compound; space group; case; theory; remark; result
SiCl2OH adsorbed on Ru/Si-terminated CsCl-type RuSi(110); -; -; rev-vdW-DF2; -; "adsorbate net charge from Bader charge analysis -0.11 e; adsorption-induced work function change at a coverage of one adsorbate per 0.97 nm² -0.13 eV; highest-frequency harmonic mode of the adsorbate 3696 cm-1"
a-InGaZnO4; -; O atom (bonded to 1 In, 1 Ga and 2 Zn at 1.85 to 2.53 Å), defect-free, quenched sample 8; LAK on r²SCAN geometries; "such values missed their lab check; a learned potential made the glass"; NQCC C_Q for ¹⁷O -2.64 MHz
Pt3Ga7; Im-3m; r2SCAN structure; HSE06 + Boltzmann transport with a constant mean free path; "the same calculation in r2SCAN missed its lab check; the mean Hall coefficient's sign depends on the scattering that is assumed"; ordinary low-field Hall coefficient RH at 295 K (negative for electrons) 2.62 ×10⁻¹⁰ m³/C
β-gallium oxide; -; complex of a Ga vacancy and F replacing O, charge 0, spin 1, on the Ga site with 4 O at a mean 1.84 Å and the O site with 3 Ga at a mean 1.91 Å, about C1 symmetry, nucleus: O with 3 Ga at 1.86 to 2.01 Å, 4.91 Å from the atom with the most spin; PBEsol on HSE06 geometries; -; "¹⁷O Fermi contact term -16.4 MHz; b(¹⁷O) in A∥ = a + 2b -34.2 MHz; atomic spin population (Voronoi partitioning) 0.437 electrons"